According to LDA, neutral indium on the aluminum site in In$_{2}$AlSb$_{3}$ (space group P3m1) (24-atom host supercell, chemical potentials taken from the elemental phases) has a formation energy of 0.1 eV.
According to r2SCAN+rVV10, neutral silicon on the germanium site in ordered NiGe$_{0.25}$Si$_{0.75}$ (space group Pm) (32-atom host supercell, chemical potentials taken from the elemental phases) (remark: doubtful: it includes the strain energy of another functional's geometry) has a formation energy of -0.4 eV.